DFT results

- orthorhombic Au2Sc3Mg in Pmc21, point defect In_{Mg}, 1 in 4: GGA-PBEsol substitution energy -0.21 eV
- D024 Pd3Ti in P63/mmc, point defect Sb_{Pd} (site 2 of 2), 1 in 36: PET-OMat-S (machine-learned potential) substitution energy 0.91 eV
- SnSi5 in Cmc21, Ga substituting for Si (site 2 of 5), 1 in 30: r²SCAN substitution energy 0.08 eV
- tetragonal lead diselenide in I4/mcm, point defect Zr_{Pb}, 1 in 8: optB88-vdW (remark: doubtful) substitution energy -1.38 eV
- BaYB12 in P4/mmm, O substituting for B (site 1 of 3), 1 in 24: GGA-PBEsol substitution energy -0.20 eV
- pyrite-type palladium pernitride, point defect Zr_{Pd}, 1 in 16: HSE (remark: doubtful: it includes the strain energy of another functional's geometry) substitution energy -2.00 eV
- orthorhombic ZnHgS2 in Pna21, point defect As_{S} (site 1 of 2), 1 in 16: GGA-PBEsol substitution energy 2.02 eV
- monoclinic GaY6Te5 in C2/m, point defect La_{Y} (site 1 of 2), 1 in 18: HSE substitution energy -0.36 eV
- orthorhombic perovskite lanthanum manganite, point defect Cd_{Mn}, 1 in 8: vdW-DF-cx (remark: doubtful: it includes the strain energy of another functional's geometry) substitution energy 1.88 eV
- cubic perovskite BaNbO3 in Pm-3m, Rh substituting for Nb, 1 in 7: GGA-PBEsol substitution energy 4.98 eV
- monoclinic Al4NiSc in P21/m, point defect Ga_{Al} (4-fold site), 1 in 16: HSE substitution energy 0.10 eV
- trigonal Al4In2N3P3 in P3m1, point defect Fe_{Al} (site 4 of 4), 1 in 12: r²SCAN substitution energy 1.84 eV
- trigonal ZnCd3S4 in P3m1, point defect Mn_{Zn} (site 1 of 2), 1 in 6: HSE (remark: doubtful: it includes the strain energy of another functional's geometry) substitution energy -0.59 eV
- thortveitite (Sc2Si2O7) in C2/m, Pb substituting for Sc, 1 in 6: HSE (remark: doubtful: it includes the strain energy of another functional's geometry) substitution energy 8.08 eV
- tetragonal iridium in I4/mmm, point defect Nb_{Ir}, 1 in 36: r²SCAN+SOC substitution energy -2.18 eV
- tetragonal Al4NiPt2Ru in I4/mmm, point defect Au_{Ni}, 1 in 4: LDA (remark: doubtful: it includes the strain energy of another functional's geometry) substitution energy 0.75 eV